Computed values

Calculations on the gas-phase dissociative ionization e⁻ + InMe2(OH) → InMe2 + OH⁺ + 2 e⁻ with CCSD(T)//ωB97X-D3(BJ) (remark: not checked against measurements) yield a thermochemical threshold at 0 K of 16.97 eV. Calculations on the gas-phase dissociative electron attachment e⁻ + SnMe2F → SnMe2 + F⁻ with r2SCAN-D4//ωB97X-D3(BJ) (remark: not checked against measurements) yield a thermochemical threshold at 0 K of 0.93 eV. With r2SCAN-D4//ωB97X-D3(BJ), we obtain for the gas-phase dissociative ionization e⁻ + nPrOH → CH3CH2CH2O⁺ (rearranged) + H + 2 e⁻ (parent molecule: 1-propanol) a thermochemical threshold at 0 K of 10.37 eV. Calculations on the gas-phase EI fragmentation SiH2(NSi2H6) + e⁻ → [NSi2H6]⁺ (rearrangement ion) + SiH2 + 2e⁻ with B2GP-PLYP-D3(BJ)//ωB97X-D3(BJ) (remark: not checked against measurements) yield a thermochemical threshold at 0 K of 9.55 eV. With CCSD(T)//ωB97X-D3(BJ), we obtain for the formation of [GaCl2]⁻ together with rearranged [SiH3O]⁺ by electron impact on GaCl2(OSiH3)(g) (remark: not checked against measurements) a thermochemical threshold at 0 K of 7.63 eV. With CCSD(T)//ωB97X-D3(BJ), we obtain for the gas-phase dissociative ionization e⁻ + SiF3(OEt) → SiF3⁺ + OEt + 2 e⁻ (remark: not checked against measurements; a structure keeps a stray imaginary mode) a thermochemical threshold at 0 K of 14.57 eV. Calculations on the gas-phase dissociative ionization e⁻ + BrCl → Br + Cl⁺ + 2 e⁻ with B2GP-PLYP-D3(BJ)//ωB97X-D3(BJ) (remark: not checked against measurements) yield a thermochemical threshold at 0 K of 14.94 eV. With ωB97M-V//ωB97X-D3(BJ), we obtain for the gas-phase dissociative electron attachment e⁻ + Ru(C4H6) → Ru⁻ + 1,3-C4H6 (ligand: butadiene) (remark: not checked against measurements; an atom's spin-orbit lowering may be too small) a thermochemical threshold at 0 K of 1.36 eV. Calculations on electron-impact cracking of MnBr3 gas to MnBr2⁺ + Br + 2e⁻ with r2SCAN-D4//ωB97X-D3(BJ) (remark: not checked against measurements) yield a thermochemical threshold at 0 K of 11.80 eV. Calculations on HfH(g) + e⁻ → Hf(g) + H⁻(g) with ωB97M-V//ωB97X-D3(BJ) (remark: not checked against measurements; an atom's spin-orbit lowering may be too small) yield a thermochemical threshold at 0 K of 1.99 eV. With ωB97M-V//ωB97X-D3(BJ), we obtain for gas-phase negative ion formation via e⁻ + TaH2 → TaH⁻ + H (remark: not checked against measurements; a ground state's spin is unsure) a thermochemical threshold at 0 K of 2.02 eV. With r2SCAN-D4//ωB97X-D3(BJ), we obtain for the gas-phase dissociative electron attachment e⁻ + ZnMeCl → ZnCl + CH3⁻ (remark: not checked against measurements) a thermochemical threshold at 0 K of 3.14 eV. Calculations on the gas-phase reaction e + Cu(NH2) → NH2⁺ + Cu + 2e with CCSD(T)//ωB97X-D3(BJ) (remark: not checked against measurements) yield a thermochemical threshold at 0 K of 13.78 eV. Calculations on the gas-phase dissociative electron attachment e⁻ + Si(OMe)3(OAc) → Si(OMe)3 + OAc⁻ with B2GP-PLYP-D3(BJ)//ωB97X-D3(BJ) (remark: not checked against measurements) yield a thermochemical threshold at 0 K of 2.22 eV. Calculations on the gas-phase dissociative electron attachment e⁻ + BaO → Ba + O⁻ with CCSD(T)//ωB97X-D3(BJ) (remark: not checked against measurements) yield a thermochemical threshold at 0 K of 4.16 eV. With PBE0-D3(BJ)//ωB97X-D3(BJ), we obtain for the gas-phase dissociative ionization e⁻ + As(tBu) → As + tBu⁺ + 2 e⁻ (remark: not checked against measurements) a thermochemical threshold at 0 K of 8.77 eV. Calculations on the gas-phase dissociative ionization e⁻ + HfCp2F2 → HfCp2F + F⁺ + 2 e⁻ with PBE0-D3(BJ)//ωB97X-D3(BJ) (remark: not checked against measurements) yield a thermochemical threshold at 0 K of 23.51 eV. Calculations on the gas-phase ion-pair formation e⁻ + Si(NMe2)3(OiPr) → Si(NMe2)2(OiPr)⁺ + NMe2⁻ + e⁻ with B2GP-PLYP-D3(BJ)//ωB97X-D3(BJ) (remark: not checked against measurements) yield a thermochemical threshold at 0 K of 8.89 eV. With B2GP-PLYP-D3(BJ)//ωB97X-D3(BJ), we obtain for the gas-phase dissociative electron attachment e⁻ + AlH3(PMe3) → AlH3⁻ + PMe3 (remark: not checked against measurements) a thermochemical threshold at 0 K of 0.86 eV. Calculations on the gas-phase EI fragmentation pathway TaBr4 + e⁻ → TaBr3 + Br⁺ + 2e⁻ with r2SCAN-D4//ωB97X-D3(BJ) (remark: not checked against measurements; a ground state's spin is unsure) yield a thermochemical threshold at 0 K of 15.73 eV. With PBE0-D3(BJ)//ωB97X-D3(BJ), we obtain for O⁻ production by DEA to gas-phase ReO2(OH) with ReO(OH) as the neutral fragment (remark: not checked against measurements) a thermochemical threshold at 0 K of 5.45 eV. Calculations on the gas-phase dissociative electron attachment e⁻ + Cu(nacnac)(PH3) → Cu(PH3)⁻ (as loosely held pieces) + nacnac (nacnac: N,N'-dimethyl-2,4-pentanediiminato) with ωB97M-V//ωB97X-D3(BJ) (remark: not checked against measurements) yield a thermochemical threshold at 0 K of 3.30 eV. Calculations on the gas-phase dissociative ionization e⁻ + BCl2(OiPr) → BCl2⁺ + OiPr + 2 e⁻ with r2SCAN-D4//ωB97X-D3(BJ) (remark: not checked against measurements) yield a thermochemical threshold at 0 K of 13.02 eV. With PBE0-D3(BJ)//ωB97X-D3(BJ), we obtain for the gas-phase dissociative ionization e⁻ + AlMe(SMe) → AlMe + SMe⁺ + 2 e⁻ (remark: not checked against measurements) a thermochemical threshold at 0 K of 11.56 eV.